First-principles data

crystal & case & functional & remark & result \\
\hline
α-cristobalite SiO2 cut along the (101) plane and hydroxylated to 4.9 Q³ Si–OH groups per nm² & etch step (*CH2)SiF3 + H2O(g) → *CH3 + SiF3(OH)(g) (H2O breaking the last Si-C back bond), cell area 1.63 nm² & transition-state theory on RPBE//r²SCAN+rVV10 & r2SCAN+rVV10 missed its lab check on barriers & log base 10 of the number of barrier crossings per second per open site from the gas at 25 °C and 1 Torr -29.8; log base 10 of the number of barrier crossings per second per open site from the gas at 250 °C and 1 Torr -16.4; log base 10 of the number of barrier crossings per second per open site from the gas at 600 °C and 1 Torr -9.2; log base 10 of the per-second reaction rate constant of the adsorbed species at 25 °C -23.4; log base 10 of the per-second reaction rate constant of the adsorbed species at 250 °C -8.6 \\
Si(111) with hydrogen termination & reaction GeH3SiH3(g) + H* → GeH3* + SiH4(g) (exchange with a surface group; the molecule's Ge atom gives one of its own H atoms to the leaving group, and takes the surface's) at a surface Si atom, cell area 1.15 nm² & transition-state theory on r²SCAN+rVV10 & not checked against measurements & decadic logarithm of the rate of passage over the barrier (s⁻¹ per empty site) starting from gas at 1 Torr and 400 °C -6.7; decadic logarithm of the rate of passage over the barrier (s⁻¹ per empty site) starting from gas at 1 Torr and 600 °C -4.4; decadic logarithm of the rate of passage over the barrier (s⁻¹ per empty site) starting from gas at 1 Torr and 800 °C -2.9; decadic logarithm of the rate of passage over the barrier (s⁻¹ per empty site) starting from gas at 1 Torr and 1000 °C -1.9; base-10 log of the elementary-step rate constant, in s⁻¹, from the adsorbed initial state at 400 °C 2.4 \\